Simulation summary

| Compound | System | Functional | Result |
|---|---|---|---|
| fluorinated α-Al2O3(0001), with 15.3 bridging F per nm², then modified (O replaced by 2 F: 0.7 per nm²) | recoil ejection of F from the surface, single recoil event of 8.38 eV, outermost F knocked outward at 0° to the surface normal, 1 F-Al bond to the substrate, 1.37 nm² supercell at 0 K | r2SCAN molecular dynamics | kinetic energy of F along the surface normal at t = 6.11 fs 6.39 eV; kinetic energy of F along the surface normal at t = 13.46 fs 4.06 eV; kinetic energy of F along the surface normal at t = 21.12 fs 2.61 eV; kinetic energy of F along the surface normal at t = 32.84 fs 1.57 eV; kinetic energy of F along the surface normal at t = 47.78 fs 0.99 eV; kinetic energy of F along the surface normal at t = 65.56 fs 0.69 eV |
| clean Al(111) + 10.9 F/nm² | recoil ejection of F from the surface, single recoil event of 8.906 eV, outermost F knocked outward at 0° to the surface normal, 1 F-Al bond to the substrate, 0.83 nm² supercell at 0 K | r2SCAN molecular dynamics | kinetic energy of F along the surface normal at t = 5.88 fs 7.10 eV; kinetic energy of F along the surface normal at t = 12.74 fs 4.89 eV; kinetic energy of F along the surface normal at t = 19.54 fs 3.49 eV; kinetic energy of F along the surface normal at t = 29.22 fs 2.52 eV; kinetic energy of F along the surface normal at t = 40.29 fs 2.04 eV; kinetic energy of F along the surface normal at t = 50.22 fs 1.86 eV |